First-principles data

[r2SCAN on r2SCAN+rVV10 geometries] bare (-111) surface of monoclinic ZrO2, surface Zr atom (bonded to 6 O, and to C of the adsorbate; 1.5 Å below the adsorbate-free surface's top heavy atom) beside intact adsorbed HfCp(NMe2)3, surface coverage 0.75 nm⁻²: Bader atomic charge q(Zr) in the electronic ground state = 2.61 e, atoms-in-molecules (AIM) charge on Zr with the core vacancy present and its charge counted = 2.64 e
[r2SCAN] ordered Hf0.5Zr0.5O2 (Pc), C_O-Vac_O complex, polar orthorhombic phase, alternating Hf and Zr (001) planes, charge state 0, at the O site coordinated by 2 Zr (2.03–2.16 Å) and 1 Hf (2.13 Å) and the O site coordinated by 2 Zr (2.04–2.16 Å) and 1 Hf (2.13 Å): Bader charge of one Zr atom 1.9 Å from the defect center = 2.44 e, Bader charge of one Hf atom 2.0 Å from the defect center = 2.57 e, Bader charge of one O atom 2.6 Å from the defect center = -1.32 e, Bader charge of one Zr atom 2.8 Å from the defect center = 2.53 e, Bader charge of one O atom 2.8 Å from the defect center = -1.36 e, O Bader charge averaged over 2 atoms located 2.9 Å from the center of the defect = -1.32 e
[r2SCAN] monoclinic ZrO2(010) slab contacted on both sides by TiN(001), with a surplus of 5.5 O atoms nm⁻², Zr atom (bonded to 7 O at 2.04 to 2.32 Å; 5.4 Å into the monoclinic ZrO2(010) from the electrode's outer plane) in a stack (remark: one small model of the interface): net atomic charge of Zr from Bader analysis of the ground state = 2.68 e
[r2SCAN] Ag (Fm-3m), Zr on Ag's site at the top of the slip by 1/6[11-2] on (111): Q_Bader(Zr), site nearest the fault plane = 1.58 e, dNN(Zr), site closest to fault plane = 2.873 Å, net atomic charge of Zr from Bader analysis, far from the fault = 1.58 e, dNN(Zr) far from the fault = 2.924 Å, ΔV_rel at a site remote from the fault plane = 4.8 Å3
[r2SCAN] zircon-type O4SiZr, Vac_O-Vac_O complex, charge 0, atom: Zr with 6 O at 2.12 to 2.32 Å, 2.2 Å from the defect (remark: the vacancy's electrons may be shared out unevenly): ground-state q_Bader(Zr) = 2.44 e, defect-induced change in the Bader charge on zirconium = -0.31 e
[r2SCAN on r2SCAN+rVV10 geometries] clean (0001)-oriented α-Al2O3 surface, Zr atom (bonded to 4 N, and to 3 O of the surface) of intact adsorbed Zr(NEtMe)4, surface coverage 0.73 nm⁻²: Bader atomic charge q(Zr) in the electronic ground state = 2.48 e, atoms-in-molecules (AIM) charge on Zr with the core vacancy present and its charge counted = 2.36 e, screening electrons gained by the adsorbate with the core hole (Bader count, which overstates charge transfer) = 0.31
[r2SCAN on r2SCAN+rVV10 geometries] alpha-quartz SiO2(0001) bearing 9.7 geminal silanol groups per square nanometer, Zr atom (bonded to 4 Cl, and to 2 O of the surface) of intact adsorbed ZrCl4, surface coverage 0.70 nm⁻²: Bader atomic charge q(Zr) in the electronic ground state = 2.45 e, atoms-in-molecules (AIM) charge on Zr with the core vacancy present and its charge counted = 2.40 e, screening electrons gained by the adsorbate with the core hole (Bader count, which overstates charge transfer) = 0.18
[r2SCAN on r2SCAN+rVV10 geometries] bare Si(100), with buckled dimers (p(2×2)), Zr atom (bonded to 4 Cl, and to 2 Si of the surface) of intact adsorbed ZrCl4, coverage 0.85 per nm² (remark: partly dissociated, with a bond stretched by over 18%; at best metastable, as a reacted form is lower): Bader atomic charge q(Zr) in the electronic ground state = 2.03 e
[r2SCAN] AlRh (Pm-3m), zirconium on an aluminum site at an antiphase domain boundary lying on (110), displacement vector 1/2[1-11], after lateral displacement from the ideal structure: Q_Bader(Zr), site nearest the fault plane = 1.66 e, dNN(Zr), site closest to fault plane = 2.59 Å, net atomic charge of Zr from Bader analysis, far from the fault = 1.69 e, dNN(Zr) far from the fault = 2.641 Å, ΔV_rel at a site remote from the fault plane = 9.8 Å3
[r2SCAN on r2SCAN+rVV10 geometries] AlN(0001), with NH2 on three in four of the top Al atoms and NH3 on the rest, Zr atom (bonded to 4 Cl, and to 3 N of the surface) of intact adsorbed ZrCl4, coverage 1.00 per nm² (remark: the slab has an unscreened polarization field): Bader atomic charge q(Zr) in the electronic ground state = 2.45 e, atoms-in-molecules (AIM) charge on Zr with the core vacancy present and its charge counted = 2.35 e, screening electrons gained by the adsorbate with the core hole (Bader count, which overstates charge transfer) = 0.44
[r2SCAN] Ru (P63/mmc), Zr solute atom at an Ru lattice site near the I2 SF on (0001): Q_Bader(Zr), site nearest the fault plane = 1.60 e, dNN(Zr), site closest to fault plane = 2.744 Å, net atomic charge of Zr from Bader analysis, far from the fault = 1.57 e, dNN(Zr) far from the fault = 2.709 Å, ΔV_rel at a site remote from the fault plane = 6.9 Å3
[r2SCAN (VASP)] Al (Fm-3m), zirconium replacing aluminum at the intrinsic stacking fault on the (111) plane: Q_Bader(Zr), site nearest the fault plane = 0.8 e, distance from Zr on the site closest to the fault plane to its nearest Al neighbor = 2.850 Å, off-center displacement of Zr at the site closest to the fault plane = 0.10 Å, net atomic charge of Zr from Bader analysis, far from the fault = 0.8 e, shortest Zr–Al bond length far from the fault = 2.866 Å, distance of the Zr atom from its ideal site in the bulk-like region far from the fault = 0.00 Å